Computed values

Compound	Space group	System	Method	Distance from Ca to its nearest atom (at the core, charge -1) [Å]	Löwdin charge of Ca (at the core, charge -1) [e]	Distance of its best site from the core's centre (charge -1) [Å]	Excess Voronoi volume of its best site in the clean core (charge -1) [%]
hexagonal gallium nitride	P63mc	calcium on the gallium sublattice at a threading mixed dislocation with b = 1/3⟨11-23⟩, b = 1/3⟨11-23⟩, line direction [0001], slip plane (1-100), lowest-energy core found, one defect every 10.4 Å along the line	r2SCAN	2.32	1.81	3.7	16.0